NbW3SSe7 (Pm, No. 6), neutral Vac_{Se} (site 2 of 7), 24-atom simulation cell by r2SCAN+rVV10 => avg. 1NN radial relaxation around the defect (+ outward, − inward) -0.064 Å, maximum host-atom displacement 0.102 Å
K2ScRuO6 (Fm-3m, No. 225), neutral Sc_{K}, 40-atom supercell, elemental reference states by PBEsol => formation energy E_f -4.55 eV
Rb2Li2PbO4 (C2/m), (010) surface, 6.9 Å film by PBEsol => EA 3.25 eV
Ti11PdIr4 (Cc, No. 9), dopants on mutually distant sites by PBEsol => mean density of states in a window of roughly ±0.4 eV centred on E_F 1.132 states/eV per atom
ordered Ca3Sn0.5Si0.5O (Fm-3m, No. 225) by SevenNet-l3i5 (machine-learned potential) => shear modulus (VRH average) 35.44 GPa, Young's modulus E in the Hill approximation 89.23 GPa, ω_max(Γ) of the simulation cell 298.6 1/cm, formation energy referenced to the Imma phases of Ca3SiO and Ca3SnO 8.817 meV per atom, Poisson's ratio ν_H in the Hill approximation 0.259, polycrystalline P-wave velocity 5.857 km/s
Fe2TeSeS2 (Pm) by mBEEF => formation energy referenced to the P2/m phases of FeSeS and FeTeS 18.75 meV per atom
CuBiS2 (Fdd2, No. 43), (1 0 0) face, 3.8 Å thick by vdW-DF3-opt1 => calculated direct gap E_g,dir 1.240 eV; vs experiment: bulk CuBiS2 (Pnma): band gap 1.65 eV
Al2In4PAs5 (P1, No. 1) by r²SCAN => V/N 26.0 Å^3/atom
Ta2PdS6 (C2/m, No. 12), Zr_{Ta}, sublattice concentration 1/6 by r2SCAN+SOC (remark: doubtful: it includes the strain energy of another functional's geometry) => ΔE_sub -0.90 eV
In3NP2 (Cmc2_1, No. 36), (1 1 0) face, 7.7 Å thick by HSE06 => E_vac − E_VBM 5.78 eV
Sc3N2 (P-3m1, No. 164), P_{N}, sublattice concentration 1/14 by HSE06 (remark: doubtful: it includes the strain energy of another functional's geometry) => ΔE_sub 2.39 eV
NbMoCu2Al8 (P312, No. 149) by HSEsol => mean density of states in a window of roughly ±0.4 eV centred on E_F 0.428 states/eV per atom